Compound  System  Theory  Remark  Activation energy from the adsorbed state [eV]  Transition-state energy referenced to the reactants at infinite separation [eV]  Reaction energy from the separated reactants to the adsorbed products [eV]  Overall energy change of reaction from isolated reactants to isolated products [eV]  Desorption energy E_des of the gas-phase product [eV]
methylated amorphous SiO2 with 2.8 Si-CH3/nm² and 1.4 OH/nm² (model of SiOCH)  reaction C3H9Si* + NH3 → C3H11NSi + H* at a full inhibitor layer of (dimethylamino)trimethylsilane (bound by SiMe3(NMe2) + H* → SiC3H9* + C2H7N; 0.7 per nm²), A = 1.45 nm² per cell  rev-vdW-DF2//r²SCAN+rVV10  r2SCAN+rVV10 missed its lab check on layers' densities and losses; one patch of a glass that a learned potential made; the slab may have a lower form  1.33  0.97  0.13  0.96  0.83